First-principles data

## an O vacancy in amorphous Ga-Zn oxide (Ga:Zn = 5:1), 174-atom sample no. 4
HISS results
remark: a learned potential made the glass; not checked against measurements
transition level below conduction band (+2/0, between each charge's most stable site): 0.84 eV

## amorphous In-Zn oxide (In:Zn = 5:1), O atom (bonded to 3 In; to 4 In without the defect; 2.98 Å from the defect) at an O vacancy holding two H (charge +2; as one H on metal and a hydroxyl; the missing O was bonded to 2 In and 1 Zn; nearest metals Zn at 1.8 Å, In at 2.2 Å, In at 2.5 Å, In at 3.4 Å and In at 3.4 Å)
LAK on r2SCAN geometries results
remark: such values missed their lab check; a learned potential made the glass
quadrupole coupling C_Q of ¹⁷O: 4.15 MHz

## H interstitial near the HfO2/GaN(0001) interface, 2.5 Å inside GaN from interface 1, where its (0001) Ga face meets HfO2, bonds to 1 N in charge state +1 and to 3 Ga in charge state -1
HSE06 hybrid DFT results
remark: one site in one model
net spin moment (charge state +1): 0.00 μB
length of the H atom's shortest bond, to N (charge state +1): 1.029 Å
intrinsic atomic orbital (IAO) charge of the H atom (charge state +1): 0.30 e

## monoclinic hafnium oxide in P21/c, No. 14, complex of Ta at the Hf position and Lu at the Hf position, charge 0, atom: Ta with 7 O at 1.91 to 2.21 Å, part of the defect
r2SCAN meta-GGA results
Bader charge of Ta (ground state): 2.94 e

## cubic scandium oxide in Ia-3, No. 206, complex of N at the O position and N at the O position, charge +2, C2 symmetry, atom: one of the defect's two N, with 1 N and 3 Sc as neighbours
r2SCAN meta-GGA results
single-atom (Einstein) wavenumber (stiffest axis, with all other atoms held): 1047 cm-1
single-atom (Einstein) wavenumber (middle axis, with all other atoms held): 438 cm-1
single-atom (Einstein) wavenumber (softest axis, with all other atoms held): 270 cm-1

## pristine Ru(0001), band of the bend of CH bonded to two C and Co (the 5th highest in wavenumber of 6 such; 2 modes per cell) at the reacting site after the step CoCp(CO)2 → Co(C5H5)(CO)* + CO*, 1.0 nm² surface cell
rev-vdW-DF2 results
remark: not checked against measurements; the product may have lower forms
infrared intensity (per cell, field normal to the surface): 0.3 km/mol

## 2H-tungsten diselenide, Se monovacancy, total magnetic moment 0 μB for q = 0 and 1 μB for q = -1
HISS results
remark: such values missed their lab check
emission width at 0 K (electron capture at charge 0): 0.10 eV
emission width at 0 K (hole capture at charge -1): 0.09 eV

## a Si dangling bond (backed by three Si) with N in place of the Si near the interface of SiO2 on Si(001), 0.8 Å into the Si from interface 2
r2SCAN meta-GGA results
remark: one site in one model; one charge is only metastable; the same calculation in HSE06 missed its lab check
transition level above valence band of Si (0/-1): 0.86 eV
transition level above valence band of Si (-1/-2): 1.23 eV